First-principles data

| crystal | space group | system | method | wavenumber of the lowest-lying optical phonon at the Brillouin zone centre (negative if imaginary) [cm-1] |
|---|---|---|---|---|
| FeCd2Ag | P4/mmm | +3% biaxial strain in the (001) plane, other dimensions held | MACE-MPA-0 (machine-learned potential) | 57.01 |